Calculated properties

TASK on r2SCAN geometries run on 4H polytype of SiC (P6₃mc) with antimony substituted for 2.08% of its silicon atoms (1.0×10²¹ dopants per cm³), periodic array of neutral dopants, site beside 4 C (hexagonal), at the undoped r2SCAN lattice, site symmetry 3m, no spin-orbit coupling (remark: the same calculation in HSE06 missed its lab check; another form is close in energy, and other methods may prefer it) finished: calculated change in the band gap on doping (between the host-like band edges) = -0.044 eV
rev-vdW-DF2 run on solid In(C7H13N2)(Me)2 (C7H13N2 has SMILES CN=C(C)C=C(C)[N-]C), molecular crystal, space group P21212, hypothetical packing copied from the Al analogue (remark: this method missed its lab check on differences between like compounds; probably too high, as the crystal has no thermal expansion or disorder; the real compound may be bridged, and far less volatile; a very soft mode may overstate the entropy and pressure) finished: sublimation entropy at 298 K and 1 bar = 219 J/(mol K)
PBEsol on HSE06 geometries run on α-quartz SiO2 (P3221), P on Si's site next to P on Si's site, charge +1, spin 1/2, about C1 symmetry, nucleus: P with 4 O at 1.50 to 1.55 Å, part of the defect, 3.19 Å from the atom with the most spin (remark: this charge is never the stable one; the isotropic part lacks core polarization; in a test radical the isotropic part was over 25% off the all-electron value) finished: isotropic ³¹P hyperfine coupling a = 46.5 MHz, axial ³¹P hyperfine coupling b (A∥ = a + 2b) = 8.02 MHz
ωB97M-V/C-PCM//B3LYP-D4 run on the aqueous cleavage of the Si-O bond of Si(OH)3-OC2H5 (a cluster model of deposited SiO2) by HF2⁻, 3 further explicit waters, etchant at 1 mol/L, associative path (remark: this method missed its lab check) finished: Gibbs energy of the reactant complex relative to the separated reactants (25 °C) = 8.1 kJ/mol, Gibbs energy of the first transition state relative to the separated reactants (Si-F forms and H transfer, 25 °C) = 45.1 kJ/mol, Gibbs energy of the first intermediate relative to the separated reactants (adduct, 25 °C) = 31.7 kJ/mol, Gibbs energy of the second transition state relative to the separated reactants (2 H transfers, 25 °C) = 48.8 kJ/mol, Gibbs energy of the second intermediate relative to the separated reactants (adduct, 25 °C) = 28.1 kJ/mol, Gibbs energy of the product complex relative to the separated reactants (25 °C) = -4.2 kJ/mol
ωB97M-V//ωB97X-D3(BJ) run on product complex of the vapor-phase ligand redistribution Pt(CH2CHCH2)2 + Al(CH3)3 → Pt(CH2CHCH2)(CH3) + Al(CH2CHCH2)(CH3)2, singlet (remark: not checked against measurements) finished: enthalpy at 298 K relative to the separated reactants = -56.9 kJ/mol
r2SCAN-D4//ωB97X-D3(BJ) run on appearance of Cl⁺ from gaseous GeCl2 under electron impact (co-products: GeCl + 2 e⁻) (remark: not checked against measurements) finished: thermochemical threshold energy at 0 K = 17.14 eV
HSE06 ΔSCF on r2SCAN+rVV10 geometries run on bare AlN(10-10) surface, C atom (in C4H12NSi; bonded to 3 H and N; one of 2 alike) of reacted SiMe3(NMe2) (split into C4H12NSi (on Al and N) and CH3 (on Al)), coverage 1.08 per nm² (remark: its lab check passed, but had no case like this; other products may be lower) finished: core-level C 1s binding energy (from the vacuum level of the adsorbate-free surface, calibrated to one measured line) = 291.17 eV
LC-ωPBE-D3(BJ)/SMD//B3LYP-D4 run on oxidation of the germanium model compound GeH2(OH)–GeH3 at its Ge–Ge bond by the HO2⁻ anion in water, 3 further explicit waters, etchant at 1 mol/L, one-step oxidation (remark: this method missed its lab check) finished: Gibbs energy of the reactant complex relative to the separated reactants (25 °C) = 14.2 kJ/mol, Gibbs energy of the transition state relative to the separated reactants (2 Ge-O bonds form, Ge-Ge breaks, O-O breaks and H transfer, 25 °C) = 112.2 kJ/mol, Gibbs energy of the product complex relative to the separated reactants (25 °C) = -348.3 kJ/mol
DFT-r2SCAN run on amorphous multicomponent oxide with In, Ga and Zn cations in a mole ratio of 3:1:2, O atom (bonded to 3 In and 1 Zn; 2.72 Å from the defect) at an O vacancy (charge +2; the missing O was bonded to 1 In and 3 Zn; nearest metals Zn at 2.2 Å, In at 2.3 Å, Zn at 2.5 Å, Zn at 2.5 Å and Zn at 3.4 Å) (remark: not checked against measurements; a learned potential made the glass; without the cell's charged background, about 0.2 eV higher per unit of positive charge; with the core hole its sign may differ) finished: initial-state O 1s binding-energy shift (relative to its element's mean in the defect-free film) = 0.34 eV, initial-state O 1s binding-energy shift (relative to the same atom without the defect) = 0.64 eV
r2SCAN+rVV10//rev-vdW-DF2 run on reaction Rh(acac)* → Rh(CH3C(O)CHC(CH2)O)* + H* on Si-terminated MnP-type RhSi(011) (axes b < a < c), acac: acetylacetonate (remark: the same calculation in rev-vdW-DF2 missed its lab check; the barrier may be too low, as DFT didn't follow the whole path; the top lies below the separated reactants or products) finished: activation barrier from the adsorbed reactant = 0.47 eV
r2SCAN+rVV10 run on slab model of the monoclinic HfO2 (011) surface (P21/c, free-standing, 8 cation layers), with 1 × (3 O replaced by 2 N) on each face per 37 Å² cell (remark: not checked against measurements) finished: change from the bulk in the spacing between cation layers 1 and 2 (counted from the surface, mean of both faces) = -11.6 %, change from the bulk in the spacing between cation layers 2 and 3 (counted from the surface, mean of both faces) = 1.7 %, change from the bulk in the spacing between cation layers 3 and 4 (counted from the surface, mean of both faces) = 0.1 %, change from the bulk in the spacing between cation layers 4 and 5 (counted from the surface, mean of both faces) = 0.4 %
DFT-r2SCAN run on a-In-Ga-O (cation ratio In:Ga = 1:2), O atom (bonded to 2 In and 1 Ga; 3.18 Å from the defect) at an O vacancy holding one H (charge +1; as H on metal; the missing O was bonded to 4 In; nearest metals In at 2.1 Å, In at 2.2 Å, In at 2.3 Å, Ga at 3.3 Å and In at 3.6 Å) (remark: such values missed their lab check; a learned potential made the glass) finished: quadrupole coupling C_Q of ¹⁷O = 4.93 MHz, field-gradient asymmetry η = 0.52
DFT-PBEsol run on theta-Al2Cu (I4/mcm, #140), Mo_Cu center (remark: not checked against measurements) finished: relaxation volume = 8.8 Å³, slope of the formation energy with tensile biaxial strain in the (001) plane = -89 meV/%, slope of the formation energy with tensile strain under uniaxial stress along [100] = -29 meV/%
transition-state theory on HSE06-D3(BJ)//r2SCAN+rVV10 run on amorphous Al2O3 with 7.2×10¹⁴ OH/cm², Mo(CO)6 adsorbed on a full inhibitor layer of trichloro(propyl)silane (bound by Si(nPr)Cl3 + H* → SiC3H7Cl2* + HCl; 2.7 per nm²), 1.11 nm² cell, gas at 10 Pa (remark: not checked against measurements; one patch of a glass that a learned potential made; the slab has a lower form; with estimated vibrations) finished: log10 of the equilibrium fractional coverage by the intact molecule, ignoring reactions (250 °C) = -5.8
harmonic transition-state theory on optB88-vdW//rev-vdW-DF2 run on the reaction CO* → C* + O* on Al-terminated Al3Ti(110) (remark: the same calculation in rev-vdW-DF2 missed its lab check on barriers) finished: log10 of the forward rate constant in s⁻¹ (200 °C) = 6.1, log10 of the forward rate constant in s⁻¹ (300 °C) = 7.1, log10 of the forward rate constant in s⁻¹ (400 °C) = 7.8, log10 of the backward rate constant in s⁻¹ (300 °C, per site at unit coverages) = -4.1, log10 of the reaction probability per collision from the gas (300 °C) = 0.0
r2SCAN-D4//ωB97X-D3(BJ) run on the gas-phase ion-pair formation e⁻ + SiMe(SiH3) → Si(SiH3)⁺ + CH3⁻ + e⁻ (remark: not checked against measurements) finished: thermochemical threshold energy at 0 K = 10.83 eV
r2SCAN+rVV10 run on Nb_Ti at the 180° (100) domain wall in tetragonal BaTiO3, with a and b clamped to SrTiO3, charge +1, defect at (0.5, 0.5, 0.5) of the non-polar parent's cell, one defect per 65 Å² of wall, wall moving held flat (remark: not checked against measurements) finished: barrier for the same area of wall without the defect = 0.296 eV
rev-vdW-DF2 run on reaction AlI* → Al* + I* on Al/Ni-terminated NiAl(110) precovered with 3.2 I per nm², 0.94 nm² cell (remark: this method missed its lab check on clean surfaces' barriers; the barrier may be too high, as the path starts above the reactants' lowest state; an earlier saddle may be higher) finished: activation barrier from the adsorbed reactant = 1.30 eV, reverse activation barrier from the separately adsorbed products = 0.74 eV, energy of the transition state less that on the clean surface, both relative to the gas = 0.45 eV
r2SCAN + Boltzmann transport run on Co2Si2Y (I4/mmm, #139) (remark: this method missed its lab check) finished: phonon-limited resistivity at 295 K (along a) = 16.3 μΩ cm, phonon-limited resistivity at 295 K (along c) = 7.89 μΩ cm, phonon-limited resistivity at 295 K (averaged over directions) = 12.0 μΩ cm
DFT-r2SCAN run on H_i in a-In-Zn-O (In:Zn = 1:1), charge -1, with H bonded to Zn at 1.60 Å, In at 2.02 Å, and 2.38 Å from the nearest O (remark: a learned potential made the glass; this method's wavenumbers just missed their lab check) finished: highest harmonic wavenumber of H = 1694 cm-1, Bader charge of H = -0.45 e
r2SCAN on r2SCAN+rVV10 geometries run on dimerized Si(100) (2×1) fully covered by OH/H pairs, one per dimer, with the OH groups in line along one side of the row, O atom (in C7H6O; bonded to C, and to Si of the surface) of reacted benzaldehyde (inserted into a surface Si-Si bond), coverage 0.85 per nm² (remark: other products may be lower) finished: Bader charge of O (ground state) = -1.40 e, Bader charge of O (with the core hole, counting its charge) = -0.82 e, adsorbate's gain of Bader electrons with the core hole (which overstates the charge transfer) = 0.29
LAK + Boltzmann transport with a constant mean free path run on B2Ir5Sc2Si (P4/mbm, #127), r2SCAN structure (remark: not checked against measurements) finished: transverse orbital magnetoresistance Δρ/ρ (averaged over three axes, with field times mean free path at 100 T nm) = 1.8 %, transverse orbital magnetoresistance Δρ/ρ (averaged over three axes, with field times mean free path at 1000 T nm) = 38 %, longitudinal orbital magnetoresistance Δρ/ρ (averaged over three axes, with field times mean free path at 100 T nm) = 1.5 %, longitudinal orbital magnetoresistance Δρ/ρ (averaged over three axes, with field times mean free path at 1000 T nm) = 29 %
rev-vdW-DF2 run on NH3 on Cp-precovered Mo(110) (2.3 Cp/nm²), 1.75 nm² cell finished: shortest bond from adsorbate N to surface Mo = 2.31 Å, longest N-H bond length within the adsorbate = 1.03 Å
r2SCAN+rVV10 run on shorted thin-film capacitor of wurtzite-structured Ga0.67Sc0.33N(0001) with Nb-terminated NbN(111) as top and bottom electrodes, 8 cation planes thick, ordered alloy with zigzag chains of the rarer cation, rock-salt NbN strained to fit the film, abrupt single-domain model, at the interface that the polarization points toward (remark: not checked against measurements; the electrode is strained by up to 6.2%) finished: distance from the film's outermost cations to the electrode's first plane = 2.27 Å, buckling of the electrode's first plane = 0.34 Å, Bader charge of the nearer half of the electrode = 2.47 e/nm², mean Bader charge of the film's outermost N = -1.68 e, greatest height of the film's N beyond its outermost cations = -0.26 Å
rev-vdW-DF2//r2SCAN+rVV10 run on amorphous Si3N4 with 4.3 NH2 and 4.3 NH per nm², reaction BuSH → SBu* + H* (by S-H scission, opening one of the surface's Si-N bonds; BuSH = butanethiol), 1.16 nm² cell (remark: not checked against measurements; its edge-sharing tetrahedra may be unusually reactive; one patch of a glass that a learned potential made; the slab has a lower form) finished: reaction energy (from the separated reactants to the adsorbed products) = -0.67 eV
DFT-PBEsol run on interstitial H in a stack of monoclinic ZrO2(010) between TiN(001) electrodes with 5.5 more O per nm², 2.0 Å from the electrode's outer plane at interface 1, 9.2×10¹³ per cm² (remark: one site in one model) finished: number of Bader electrons that the electrode gains from the defect = 0.34, Bader charge of the H atom = 0.59 e
CCSD(T)//ωB97X-D3(BJ) run on reaction IrHF2(g) + e⁻ → IrHF⁺(g) + F⁻(g) + e⁻ (remark: not checked against measurements) finished: thermochemical threshold energy at 0 K = 10.82 eV
DFT-HSE06 run on beta-Ga2O3 (C2/m, #12), Nb_Ga center, in its lowest form at each charge (remark: the supercell may bias an open shell's anisotropy; not checked against measurements) finished: change in formation energy at a hydrostatic volume change of -1.5% (charge +1, Fermi level at the valence band top) = 106 meV, change in formation energy at a hydrostatic volume change of +1.5% (charge +1, Fermi level at the valence band top) = -102 meV, change in formation energy at -2% biaxial strain in the (001) plane (charge +1, Fermi level at the valence band top) = 211 meV, change in formation energy at +2% biaxial strain in the (001) plane (charge +1, Fermi level at the valence band top) = -126 meV, change in formation energy at -1% strain under uniaxial stress along [100] (charge +1, Fermi level at the valence band top) = 2 meV, change in formation energy at +1% strain under uniaxial stress along [100] (charge +1, Fermi level at the valence band top) = 0 meV
scalar-relativistic r2SCAN run on isolated system of one neutral phosphorus atom and one neutral xenon atom, lowest electronic state found, positive if the Xe end is positive finished: dipole moment (0.6 Å apart) = 1.14 D, dipole moment (0.7 Å apart) = 3.48 D, dipole moment (0.8 Å apart) = 3.03 D, dipole moment (0.9 Å apart) = 3.42 D, dipole moment (1 Å apart) = 2.41 D, dipole moment (1.1 Å apart) = 2.00 D
HSE06-D3(BJ)//r2SCAN+rVV10 run on Cu2O(100) with 5.6 bridging OH per 100 Å² (model for the native oxide on copper), reaction OH* + BuSH → SBu* + H2O (BuSH = butanethiol), 1.43 nm² cell (remark: not checked against measurements) finished: reaction energy (from the separated reactants to the separated products) = -1.45 eV
CCSD(T)//ωB97X-D3(BJ) run on vapor-phase elimination of atomic Cl from CHClI2 to give CHI2 (remark: not checked against measurements) finished: bond dissociation energy at 0 K = 3.06 eV
r2SCAN+rVV10//rev-vdW-DF2 run on an adlayer of CH3 on Co/Si-terminated CoSi(100), 1.17 nm² cell (remark: not checked against measurements; the surface itself rearranges; at best metastable in rev-vdW-DF2; the slab's lower magnetic state isn't used) finished: mean adsorption energy per adsorbate (negative if bound) (13.7 per nm²) = -0.96 eV